First-principles data

1. CdAuAgSiS4 (I-4, tetragonal): r2SCAN+SOC (remark: doubtful) reciprocal of the direction-averaged inverse hole effective mass 0.478 m_0
2. Al3BN2P2 (P-4m2, tetragonal): r²SCAN (remark: doubtful) reciprocal of the direction-averaged inverse hole effective mass 0.437 m_0
3. KAcSn2Se4 (I4/mmm): TASK reciprocal of the direction-averaged inverse hole effective mass 0.105 m_0
4. Na2Hf2O5 (sodium hafnium oxide) (C2/m, monoclinic): r²SCAN (remark: doubtful) reciprocal of the direction-averaged inverse hole effective mass 3.507 m_0